| Crystal | Symmetry | System | Method | Remark | Result |
|---|---|---|---|---|---|
| Cu4AlGa3O8 | #12 | - | r2SCAN | - | excess enthalpy over a mechanical mixture of P63/mmc CuAlO2 and P63/mmc CuGaO2 6.921 meV/atom |
| Nb4N5 | #87 | C replacing N (5-fold site), site fraction 1/20 | MS-B86bl | doubtful: it includes the strain energy of another functional's geometry | ΔE_sub 1.33 eV |